Formula & Space group & System & Functional & Remark & Result \\
\hline
B-niobium(V) oxide & - & Zn_Nb, 1 out of 8 & HSE & - & calculated HOMO-LUMO energy gap ΔE_HL 2.212 eV; cell spin magnetic moment 3 Bohr magnetons; largest atomic spin magnetic moment 1.298 Bohr magnetons \\
In7GaP2As6 & Pmm2 & neutral Ga-on-As antisite (site 2 of 4), 32-atom cell & GGA-PBEsol & - & calculated HOMO-LUMO energy gap ΔE_HL 0.000 eV \\
2H-YCuO2 & P63/mmc & Ce substituting for Y, 1 in 8 & HSE & - & calculated HOMO-LUMO energy gap ΔE_HL 2.299 eV; cell spin magnetic moment 1 Bohr magnetons; largest atomic spin magnetic moment 0.919 Bohr magnetons \\
Na2LiTaS4 & P-42m & Mo substituting for Ta, 1 in 4 & DSH & - & calculated HOMO-LUMO energy gap ΔE_HL 3.684 eV; cell spin magnetic moment 1 Bohr magnetons; largest atomic spin magnetic moment 0.866 Bohr magnetons \\
In4Al4As5Sb3 & Cm & neutral Sb-on-In antisite (site 3 of 4), 32-atom cell & r²SCAN & - & calculated HOMO-LUMO energy gap ΔE_HL 0.000 eV \\
tetragonal neptunium hexaboride (NpB6) & P4/mmm, no. 123 & V_Np^{0}, 28-atom supercell & r²SCAN & doubtful: the moment doesn't fit the electron count, so bands are partly filled on this k-mesh & calculated HOMO-LUMO energy gap ΔE_HL 0.000 eV \\
rhombohedral Al4CdSb4S & R3m, no. 160 & Se_Sb (site 3 of 4), 1 out of 16 & HSE & - & calculated HOMO-LUMO energy gap ΔE_HL 0.000 eV \\
rhombohedral VKS2O8 & R-3, no. 148 & S_i^{0}, 36-atom supercell & r2SCANh & - & calculated HOMO-LUMO energy gap ΔE_HL 1.280 eV; cell spin magnetic moment 6 Bohr magnetons; largest atomic spin magnetic moment 1.664 Bohr magnetons \\